DFT results

| Compound | System | Functional | Remark | Electric quadrupole coupling constant C_Q of the O-17 nucleus [MHz] |
|---|---|---|---|---|
| reduced-density amorphous InGaZnO4 (ρ = 5.24 g cm⁻³) | O atom (bonded to 2 In and 1 Zn; 3.01 Å from the defect) at an O vacancy (charge +2; the missing O was bonded to 1 In, 1 Ga and 1 Zn; nearest metals In at 1.8 Å, Zn at 2.1 Å, Ga at 2.5 Å, Zn at 2.8 Å and Zn at 3.1 Å) | HSE06 on r2SCAN geometries | such values missed their lab check; a learned potential made the glass; includes a lasting rearrangement of the glass | 6.36 |